Simulation summary

InGaZnO₄ (amorphous, quench rate = 270 K/ps), In atom (bonded to 5 O; 3.81 Å from the defect) at an O vacancy holding one H (charge +1; as H on metal; the missing O was bonded to 2 In, 1 Ga and 1 Zn; nearest metals Ga at 1.8 Å, In at 2.2 Å, In at 2.3 Å, Zn at 2.4 Å and In at 3.6 Å) by r2SCAN (remark: not checked against measurements; a learned potential made the glass; without the cell's charged background, about 0.2 eV higher per unit of positive charge; with the core hole its sign may differ) → In 1s binding energy shift in the initial-state approximation, relative to the In mean in the pristine film 0.04 eV, initial-state In 1s core-level shift (CLS) from the same atom's binding energy in the pristine structure 0.10 eV
amorphous In-Zn oxide (In:Zn = 1:2), In atom (neighbours O at 2.07, 2.14, 2.16, 2.17 and 2.22 Å; nearest metal Zn at 2.86 Å; 2.66 Å from the defect) at interstitial H (charge +1; as a hydroxyl; nearest metals Zn at 2.4 Å, Zn at 2.6 Å, Zn at 2.6 Å, In at 2.7 Å and In at 2.8 Å) by r2SCAN (remark: not checked against measurements; a learned potential made the glass; without the cell's charged background, about 0.2 eV higher per unit of positive charge; with the core hole its sign may differ) → In 1s binding energy shift in the initial-state approximation, relative to the In mean in the pristine film 0.47 eV, initial-state In 1s core-level shift (CLS) from the same atom's binding energy in the pristine structure 0.24 eV
amorphous InGaZnO_x (In/Ga/Zn molar ratio 2/1/1), In atom (bonded to 5 O; to 6 O without the defect; 2.70 Å from the defect) at an O vacancy (charge +2; the missing O was bonded to 2 In and 1 Ga; nearest metals In at 2.3 Å, Ga at 2.4 Å, In at 2.4 Å, In at 2.7 Å and Ga at 3.5 Å) by r2SCAN (remark: not checked against measurements; a learned potential made the glass; includes a lasting rearrangement of the glass; without the cell's charged background, about 0.2 eV higher per unit of positive charge; with the core hole its sign may differ) → In 1s binding energy shift in the initial-state approximation, relative to the In mean in the pristine film 0.19 eV, initial-state In 1s core-level shift (CLS) from the same atom's binding energy in the pristine structure -0.02 eV
amorphous InGaZnO_x (In/Ga/Zn molar ratio 3/1/1), In atom (bonded to 5 O; 2.57 Å from the defect) at an O vacancy holding one H (charge -1; as H on metal; the missing O was bonded to 3 In and 1 Ga; nearest metals Ga at 1.7 Å, In at 2.4 Å, In at 2.6 Å, In at 2.9 Å and In at 3.4 Å) by r2SCAN (remark: not checked against measurements; a learned potential made the glass; it may ionize in a larger cell; metals trap two of the electrons, and in HSE06 such forms are almost never as stable as charge +1; includes a lasting rearrangement of the glass; without the cell's charged background, about 0.2 eV higher per unit of positive charge; with the core hole its sign may differ) → In 1s binding energy shift in the initial-state approximation, relative to the In mean in the pristine film 0.49 eV, initial-state In 1s core-level shift (CLS) from the same atom's binding energy in the pristine structure -0.01 eV
amorphous In₂O₃, In atom (neighbours O at 2.14, 2.15, 2.17, 2.20 and 2.20 Å; nearest metal In at 3.12 Å; 2.14 Å from the defect) at an O vacancy (charge +2; the missing O was bonded to 3 In; nearest metals In at 2.1 Å, In at 2.5 Å, In at 3.3 Å, In at 3.4 Å and In at 3.5 Å) by r2SCAN (remark: not checked against measurements; a learned potential made the glass; includes a lasting rearrangement of the glass; without the cell's charged background, about 0.2 eV higher per unit of positive charge; with the core hole its sign may differ) → In 1s binding energy shift in the initial-state approximation, relative to the In mean in the pristine film 0.85 eV, initial-state In 1s core-level shift (CLS) from the same atom's binding energy in the pristine structure 0.85 eV
amorphous InGaZnO_x (In/Ga/Zn molar ratio 4/2/3), In atom (bonded to 6 O; 3.71 Å from the defect) at an O vacancy holding one H (charge +1; as H on metal; the missing O was bonded to 2 In and 1 Ga; nearest metals Ga at 1.7 Å, In at 2.2 Å, In at 2.3 Å, Zn at 2.7 Å and Zn at 3.5 Å) by r2SCAN (remark: not checked against measurements; a learned potential made the glass; without the cell's charged background, about 0.2 eV higher per unit of positive charge; with the core hole its sign may differ) → In 1s binding energy shift in the initial-state approximation, relative to the In mean in the pristine film 0.16 eV, initial-state In 1s core-level shift (CLS) from the same atom's binding energy in the pristine structure 0.10 eV
amorphous In-Ga oxide (In:Ga = 3:1), In atom (bonded to 6 O; 3.13 Å from the defect) at interstitial H (charge -1; as H on metal; nearest metals In at 1.9 Å, In at 2.0 Å, Ga at 3.0 Å, In at 3.1 Å and In at 3.4 Å) by r2SCAN (remark: not checked against measurements; a learned potential made the glass; usually not the lowest form at this charge; includes a lasting rearrangement of the glass; without the cell's charged background, about 0.2 eV higher per unit of positive charge; with the core hole its sign may differ) → In 1s binding energy shift in the initial-state approximation, relative to the In mean in the pristine film -0.14 eV, initial-state In 1s core-level shift (CLS) from the same atom's binding energy in the pristine structure 0.25 eV
amorphous In-Zn-O with In:Zn = 1:3, In atom (bonded to 5 O; 3.83 Å from the defect) at interstitial H (charge -1; as H on metal; nearest metals Zn at 1.8 Å, Zn at 1.9 Å, In at 2.1 Å, Zn at 2.9 Å and Zn at 3.0 Å) by r2SCAN (remark: not checked against measurements; a learned potential made the glass; usually not the lowest form at this charge; without the cell's charged background, about 0.2 eV higher per unit of positive charge; with the core hole its sign may differ) → In 1s binding energy shift in the initial-state approximation, relative to the In mean in the pristine film -0.21 eV, initial-state In 1s core-level shift (CLS) from the same atom's binding energy in the pristine structure -0.07 eV